Simulation summary

Crystal & System & Theory & Remark & EB vs. free NH2 radical, positive if bound, constant charge 0 [eV] & NH2 dissociation energy to the free NH2 radical, Fermi level at the valence-band edge of germanium [eV] & NH2-radical binding energy, positive if bound, Fermi level at the gap center of Ge [eV] & Energy released on binding a free NH2 radical, Fermi level at the conduction band minimum of Ge [eV] \\
\hline
threefold-coordinated Ge (three Ge neighbours) with added NH2, close to the interface of Al2O3 on Ge(001) & 0.5 Å inside the Ge from interface 2, where its bottom (001) surface meets Al2O3 & HISS & one site in one model; the site was built around H, so may be tight; a lower structure may be missing; its depth differs with its charge; not checked against measurements & 2.82 & 2.82 & 2.72 & 2.25 \\